Calculated properties

bare Si(100) p(2x2) slab with tilted dimers, one impact of a neutral 25 eV He atom, incident along the normal, on a line that passes 1.79 Å from Si at the top and 0.84 Å from Si 1.4 Å below the top, slab at 0 K; r²SCAN molecular dynamics (remark: not checked against measurements; a longer run might end differently; one trajectory, not a mean); relaxed depth of the He that stays (below the host's highest atom, negative above it): 2.0 Å; distance from the He that stays to the nearest Si atom (after relaxing): 1.83 Å; number of the slab's bonds left broken (between the atoms that remain, after relaxing): 0.00
bare W(100), one impact of a neutral 15 eV He atom, incident along the normal, on a line that passes 1.45 Å from W at the top and 1.35 Å from W 1.5 Å below the top, slab at 0 K; r²SCAN molecular dynamics (remark: not checked against measurements; one trajectory, not a mean); relaxed depth of the He that stays (below the host's highest atom, negative above it): 6.4 Å; distance from the He that stays to the nearest W atom (after relaxing): 1.83 Å; number of the slab's bonds left broken (between the atoms that remain, after relaxing): 0.00